{"compound": "bare W(110)", "system": "tetrakis(dimethylamido)hafnium adsorbed on a full inhibitor layer of aniline (bound by aniline → C6H6N* + ½ H2; 2.7 per nm²), less one molecule per cell,, 1.48 nm² cell, gas at 10 Pa", "method": "transition-state theory on rev-vdW-DF2//r2SCAN+rVV10", "remark": "not checked against measurements; with estimated vibrations", "log10 of the equilibrium fractional coverage by the intact molecule at 250 °C, ignoring reactions": -7.7}
{"compound": "amorphous Al2O3 with 7.2 F per nm²", "system": "bis(cyclopentadienyl)ruthenium adsorbed, 1.11 nm² cell", "method": "transition-state theory on r2SCAN+rVV10", "remark": "not checked against measurements; one patch of a glass that a learned potential made; the slab has a lower form", "Arrhenius E_des for intact molecular desorption at 250 °C [eV]": 0.91, "log10 A (s⁻¹), molecular desorption, 250 °C": 16.6, "150 °C rate constant for desorption as the intact molecule, as log10(k/s⁻¹)": 5.8, "250 °C rate constant for desorption as the intact molecule, as log10(k/s⁻¹)": 7.9, "350 °C rate constant for desorption as the intact molecule, as log10(k/s⁻¹)": 9.3, "450 °C rate constant for desorption as the intact molecule, as log10(k/s⁻¹)": 10.2}
{"compound": "β-Si3N4(0001) with 6.0 Si-H/nm² and 6.0 NH/nm²", "system": "reaction N-H* + HfCp(NMe2)3 → N-Hf(C5H5)(NMe2)2* + HNMe2 (HfCp(NMe2)3 = (cyclopentadienyl)tris(dimethylamido)hafnium), 1.50 nm² cell", "method": "r2SCAN+rVV10", "length of the new Hf-N bond in the product [Å]": 2.20}
{"compound": "pristine Ru(0001)", "system": "reaction C7H5O* + H2 → benzaldehyde + H* at a full inhibitor layer of benzaldehyde (bound by benzaldehyde → C7H5O* + ½ H2; 2.5 per nm²), 1.57 nm² cell, gas at 10 Pa", "method": "transition-state theory on optB88-vdW//r2SCAN+rVV10", "remark": "r2SCAN+rVV10 missed its lab check on layers' densities and losses; includes a rearrangement of the surface", "E_a(from adsorbed state, 250 °C) in the Arrhenius rate law [eV]": 0.08, "log10 k_fwd (k_fwd in s⁻¹, adsorbed reactant) at 250 °C": 11.9}
{"compound": "bare Cu(111)", "system": "reaction HfCl4 → HfCl3* + Cl* at a full inhibitor layer of butylsilane (bound by SiH3(nBu) → SiC4H11* + ½ H2; 6.1 per nm²), 1.48 nm² cell", "method": "rev-vdW-DF2//r2SCAN+rVV10", "remark": "not checked against measurements; a surface atom is drawn up, over an unknown barrier; from a constrained structure, not a true saddle", "E_TS − E(separated reactants) [eV]": 4.58, "activation barrier from the adsorbed state [eV]": 4.88, "ΔE‡ shift of the TS level by the inhibitor (inhibited − uninhibited, best site on each) [eV]": 5.21}
{"compound": "amorphous RuO2 film on Ru(0001) bearing 3.8 OH/nm² (model of the native oxide on Ru)", "system": "reaction [C4H11O3P]* + Ru(tmm)(CO)3 → [C4H11O3P]Ru(tmm)(CO)2* + CO (Ru(tmm)(CO)3 = tricarbonyl(trimethylenemethane)ruthenium) at a full inhibitor layer of butylphosphonic acid (bound by BuPO3H2 + OH* → PC4H10O3* + H2O; 3.8 per nm²), 1.57 nm² cell, gas at 10 Pa", "method": "transition-state theory on rev-vdW-DF2//r2SCAN+rVV10", "remark": "not checked against measurements; its electronic state is in doubt; one patch of a glass that a learned potential made; with estimated vibrations", "E_a(from adsorbed state, 250 °C) in the Arrhenius rate law [eV]": 2.04, "log10 k_fwd (k_fwd in s⁻¹, adsorbed reactant) at 250 °C": -6.9, "log10(k_−1/s⁻¹) for the reverse step at 250 °C": 6.2, "Arrhenius-form activation energy for release of the gaseous product from the surface at 250 °C [eV]": 0.40, "log10 of the first-order rate constant for desorption of the gaseous product in s⁻¹ at 250 °C": 10.5, "log10 of the reactive sticking probability at 250 °C": -19.9}
{"compound": "bare TiN(100)", "system": "reaction [C8H17S]* + Ru(tmm)(CO)3 → [C8H17S]Ru(tmm)(CO)2* + CO (Ru(tmm)(CO)3 = tricarbonyl(trimethylenemethane)ruthenium) at a full inhibitor layer of 1-octanethiol (bound by OctSH → C8H17S* + ½ H2; 5.6 per nm²), 1.78 nm² cell", "method": "rev-vdW-DF2//r2SCAN+rVV10", "remark": "not checked against measurements; a structure isn't fully relaxed; from a constrained structure, not a true saddle", "E_TS − E(separated reactants) [eV]": 11.71, "activation barrier from the adsorbed state [eV]": 11.96}
{"compound": "amorphous SiO2 with 4.1 OH per nm²", "system": "(cyclopentadienyl)tris(dimethylamido)hafnium adsorbed on a full inhibitor layer of CF3COOH (bound by CF3COOH + OH* → C2O2F3* + H2O; 3.4 per nm²), less one molecule per cell,, 1.45 nm² cell", "method": "transition-state theory on rev-vdW-DF2//r2SCAN+rVV10", "remark": "not checked against measurements; one patch of a glass that a learned potential made; the slab has a lower form; with estimated vibrations", "150 °C rate constant for desorption as the intact molecule, as log10(k/s⁻¹)": 12.6}
{"compound": "Co native oxide surface model: wurtzite CoO(0001), 5.7 OH/nm², all bridging", "system": "reaction O-H* + SiMe2(NMe2)2 → O-SiMe2(NMe2)* + HNMe2 (SiMe2(NMe2)2 = bis(dimethylamino)dimethylsilane), 1.40 nm² cell, gas at 10 Pa", "method": "transition-state theory on rev-vdW-DF2//r2SCAN+rVV10", "remark": "this method missed its lab check on sticking probabilities; a lower path may exist; this method nearly closes the oxide's gap; with estimated vibrations", "log10(k_−1/s⁻¹) for the reverse step at 250 °C": -1.4, "log10 of the reactive sticking probability at 250 °C": -8.9}
{"compound": "amorphous WO3 with 4.1 OH·nm⁻² representing the native oxide on tungsten, following the surface reaction O-H* + MoO2Br2 → O-MoO2Br* + HBr", "system": "reaction MoO2Br* + H2 → MoHO2* + HBr, 1.46 nm² cell, gas at 10 Pa", "method": "transition-state theory on optB88-vdW//r2SCAN+rVV10", "remark": "not checked against measurements; one patch of a glass that a learned potential made", "E_a(from adsorbed state, 250 °C) in the Arrhenius rate law [eV]": 1.08, "log10 k_fwd (k_fwd in s⁻¹, adsorbed reactant) at 250 °C": -0.3, "log10(k_−1/s⁻¹) for the reverse step at 250 °C": 11.1, "Arrhenius-form activation energy for release of the gaseous product from the surface at 250 °C [eV]": 0.31, "log10 of the first-order rate constant for desorption of the gaseous product in s⁻¹ at 250 °C": 11.2, "log10 of the reactive sticking probability at 250 °C": -12.6}
{"compound": "non-crystalline HfO2 with 6.7 surface OH groups per square nanometer", "system": "reaction ZnEt2 → ZnEt* + Et* (ZnEt2 = diethylzinc), 1.19 nm² cell", "method": "HSE06-D3(BJ)//r2SCAN+rVV10", "remark": "not checked against measurements; one patch of a glass that a learned potential made", "E(adsorbed products) − E(separated reactants), with the surface annealed [eV]": -0.79}
{"compound": "Si(100)-(2×1), with one H on each dimer atom, carrying the product of Si-H* + Ru(cymene)(chd) → Si-Ru(cymene)(chd·H)*", "system": "reaction Ru(cymene)(chd·H)* + H2 → RuH(cymene)* + chd·H2, 1.18 nm² cell", "method": "rev-vdW-DF2//r2SCAN+rVV10", "remark": "not checked against measurements; the gaseous product is hardly bound there; the precursor's own reaction is doubtful", "reaction energy from the separated reactants to the adsorbed products [eV]": -0.21}
{"compound": "hydroxylated monoclinic ZrO2(-111) with 4.5 bridging OH nm⁻²", "system": "reaction O-H* + Ru(EtCp)(dmpd) → O-Ru(EtCp)* + Hdmpd (Ru(EtCp)(dmpd) = (2,4-dimethylpentadienyl)(ethylcyclopentadienyl)ruthenium), 1.33 nm² cell", "method": "optB88-vdW//r2SCAN+rVV10", "remark": "not checked against measurements", "reaction energy from the separated reactants to the adsorbed products [eV]": -0.67, "reaction energy from the separated reactants to the separated products [eV]": 0.22, "reaction energy for desorption of the gaseous product [eV]": 0.89}
{"compound": "bare Pt(111)", "system": "MoO2Cl2 adsorbed on a full inhibitor layer of butanal (bound by butanal → C4H7O* + ½ H2; 5.4 per nm²), less one molecule per cell,, 1.67 nm² cell", "method": "transition-state theory on r2SCAN+rVV10", "remark": "not checked against measurements; it binds more strongly between the inhibitors; rates may be too high at low temperature; the reference layer relaxed to a lower form; with estimated vibrations", "Arrhenius E_des for intact molecular desorption at 400 °C [eV]": 0.62, "log10 A (s⁻¹), molecular desorption, 400 °C": 17.4, "250 °C rate constant for desorption as the intact molecule, as log10(k/s⁻¹)": 11.3, "400 °C rate constant for desorption as the intact molecule, as log10(k/s⁻¹)": 12.7}
{"compound": "amorphous MoO3 with 4.1 OH per nm² (a model of molybdenum's native oxide), carrying the product of O-H* + MoO2Br2 → O-MoO2Br* + HBr", "system": "H2 adsorbed, 1.46 nm² cell", "method": "r2SCAN+rVV10", "remark": "not checked against measurements; one patch of a glass that a learned potential made; the precursor's own reaction is doubtful", "adsorption energy for molecular (undissociated) adsorption, negative if favorable [eV]": -0.07}
{"compound": "AlN(0001), with NH2 on three in four of the top Al atoms and NH3 on the rest, carrying the product of N-H* + MoO2(acac)2 → N-MoO(OH)(acac)2*", "system": "reaction MoO(OH)(acac)2* + H2 → MoHO(OH)(acac)* + Hacac, 1.00 nm² cell", "method": "rev-vdW-DF2//r2SCAN+rVV10", "remark": "not checked against measurements; the polar slab has an unscreened field; the precursor's own reaction is doubtful", "reaction energy from the separated reactants to the adsorbed products [eV]": -0.03, "reaction energy from the separated reactants to the separated products [eV]": 0.78, "reaction energy for desorption of the gaseous product [eV]": 0.81}
{"compound": "Si0.5Ge0.5(100)-(2×1), with one H on each dimer atom", "system": "reaction Si-H* + MoCl5 → Si-MoCl4* + HCl, 1.22 nm² cell, gas at 10 Pa", "method": "transition-state theory on r2SCAN+rVV10", "remark": "this method missed its lab check on sticking probabilities; one random arrangement of the alloy; with estimated vibrations", "log10(r_net / s⁻¹) per site at 150 °C, competing reactions neglected": 0.7, "log10(r_net / s⁻¹) per site at 250 °C, competing reactions neglected": 0.5, "log10(r_net / s⁻¹) per site at 350 °C, competing reactions neglected": 0.4, "log10(r_net / s⁻¹) per site at 450 °C, competing reactions neglected": 0.4}
{"compound": "bare Mo(110)", "system": "reaction MoF6 → MoF6* (between the inhibitors) at a full inhibitor layer of butanal (bound by butanal → C4H7O* + ½ H2; 5.9 per nm²), less one molecule per cell,, 1.54 nm² cell, gas at 10 Pa", "method": "transition-state theory on rev-vdW-DF2//r2SCAN+rVV10", "remark": "not checked against measurements; from a constrained structure, not a true saddle; the adsorbed precursor is ionized, so this holds only at about one per cell; the top may be a constrained point on the way into the layer; with estimated vibrations", "log10 k_fwd (k_fwd in s⁻¹, adsorbed reactant) at 400 °C": 6.9}